Computed values

| formula | space group | case | method | remark | result |
|---|---|---|---|---|---|
| c-diindium trioxide | - | sulfur substitutional on oxygen | HSE | - | distance from the S atom to its nearest neighbour, O (charge +6) 1.50 Å; displacement of the S atom from the lattice site (charge +6) 1.91 Å; distance from the S atom to its nearest neighbour, O (charge +4) 1.58 Å; displacement of the S atom from the lattice site (charge +4) 1.91 Å; distance from the S atom to its nearest neighbour, O (charge +2) 1.66 Å; displacement of the S atom from the lattice site (charge +2) 0.95 Å |
| magnesium monoxide | - | sulfur substitutional on oxygen | HSE | - | distance from the S atom to its nearest neighbour, O (charge +3) 1.67 Å; displacement of the S atom from the lattice site (charge +3) 0.58 Å; distance from the S atom to its nearest neighbour, Mg (charge +1) 2.31 Å; displacement of the S atom from the lattice site (charge +1) 0.00 Å |
| α-gallium sesquioxide | R3̄c | sulfur substitutional on oxygen | r²SCAN | this charge state isn't settled | distance from the S atom to its nearest neighbour, O (charge +6) 1.53 Å; displacement of the S atom from the lattice site (charge +6) 1.37 Å; distance from the S atom to its nearest neighbour, O (charge +5) 1.53 Å; displacement of the S atom from the lattice site (charge +5) 1.45 Å; distance from the S atom to its nearest neighbour, Ga (charge 0) 2.15 Å; displacement of the S atom from the lattice site (charge 0) 0.09 Å |